We ran r²SCAN on GeTi (#225) and found that its mean density of states in a window of roughly ±0.2 eV centred on EF is 0.254 states/eV per atom and its average band velocity magnitude at EF is 3.996 10⁵ m/s.
We ran GGA-PBE on AlMoW (#44) (under 16 GPa pressure) and found that its mean density of states in a window of roughly ±0.2 eV centred on EF is 0.600 states/eV per atom and its average band velocity magnitude at EF is 5.095 10⁵ m/s.
When B8CrMn (#12) (ε_biax = +1.5% in the (001) plane, all other strains zero) is calculated with GGA-PBEsol, the mean density of states in a window of roughly ±0.2 eV centred on EF is 0.182 states/eV per atom, the spin polarization ratio near the Fermi energy is 30.38 %, the largest atomic spin magnetic moment is 0.572 Bohr magnetons, the E(ε) − E(0) is 6.489 meV atom⁻¹ and the direction-averaged in-plane stress σip (positive for tension) is 9.845 GPa.
When ZrNbN2 (P-6m2) (+1% biaxial strain in the (0001) plane) is calculated with GGA-PBE, the mean density of states in a window of roughly ±0.2 eV centred on EF is 0.420 states/eV per atom and the average band velocity magnitude at EF is 4.141 10⁵ m/s.
When InScO3 (R3m) is calculated with SCAN (remark: doubtful), the mean density of states in a window of roughly ±0.2 eV centred on EF is 0.054 states/eV per atom.
We ran RPBE on NiPtRu2 (#123) (constrained to the Fe2PtNi lattice) and found that its mean density of states in a window of roughly ±0.2 eV centred on EF is 1.620 states/eV per atom, its average band velocity magnitude at EF is 3.089 10⁵ m/s and its largest atomic spin magnetic moment is 0.000 Bohr magnetons.
When Al6MoTi (#123) is calculated with GGA-PBEsol, the mean density of states in a window of roughly ±0.2 eV centred on EF is 0.355 states/eV per atom.
We ran GGA-PBEsol on HgMg (#166) and found that its mean density of states in a window of roughly ±0.2 eV centred on EF is 0.377 states/eV per atom and its average band velocity magnitude at EF is 11.42 10⁵ m/s.
When Co5Ge2Si3 (#123) (under 4 GPa pressure) is calculated with r²SCAN, the mean density of states in a window of roughly ±0.2 eV centred on EF is 0.306 states/eV per atom, the spin polarization ratio near the Fermi energy is -14.16 % and the largest atomic spin magnetic moment is 0.911 Bohr magnetons.
We ran BLYP on GeInNi4 (#187) and found that its mean density of states in a window of roughly ±0.2 eV centred on EF is 0.619 states/eV per atom.
We ran LDA on CN4Ti5 (#71) (uniaxial strain ∥ [001]: -2.4%, transverse dimensions constant) and found that its mean density of states in a window of roughly ±0.2 eV centred on EF is 0.368 states/eV per atom.
When Si2VZr (#26) (constrained to the ZrTiSi2 lattice) is calculated with vdW-DF-cx, the mean density of states in a window of roughly ±0.2 eV centred on EF is 0.724 states/eV per atom.